Calculated properties

Q: What does LDA give for TaMo3 (P4/mmm)?
A: The density of electronic states g(E) within roughly 0.2 eV on either side of the Fermi level is 0.507 states/eV per atom and the average band velocity magnitude at EF is 6.862 10⁵ m/s.

Q: What does HSE03+SOC give for BaRhAu2 (R-3m)?
A: The V/N is 25.3 Å3/atom.

Q: What does PBEsol give for AgCuTlInSe4 (I-4)?
A: The V/N is 26.2 Å3/atom.

Task: estimate the HSE06 result for Nb2Au (P4/nmm).
Answer: E_form -0.14 eV atom⁻¹

Q: What does rev-vdW-DF2 give for Sb4Se3 (R-3m) ([1-100] axis strained uniaxially by -2%)?
A: The V/N is 29.1 Å3/atom.

Task: estimate the PBEsol result for SrCaTi2O6 (Imm2).
Answer: lowest ω_opt(Γ) (< 0 if imaginary) -82.00 cm^-1

Task: estimate the PET-OMAD-S (machine-learned potential) result for BeAg2IBr3 (Cm).
Answer: incompressibility 17 GPa

Q: What does PBEsol give for MgIn2SiO6 (R-3)?
A: The E_form is -2.19 eV atom⁻¹.